DFT results

Task: estimate the PBEsol ΔSCF on r2SCAN+rVV10 geometries result for a C atom (in C6H14NSi; bonded to H, N and 2 C; one of 2 alike) of reacted SiH3(NiPr2) (split into C6H14NSi (on Ru) and 3 × H (on Ru)) on clean Ru(0001) (adsorbed at a surface density of 0.99 × 10¹⁴ per cm²) (remark: not checked against measurements; other products may be lower; the hole is probably overscreened in this small cell; a charge-transfer final state, so the main line may lie higher).
Answer: core-level C 1s binding-energy shift (relative to C bonded to H, N and 2 C in gaseous SiH3(NiPr2), after adding the adsorbate-free surface's work function) -0.38 eV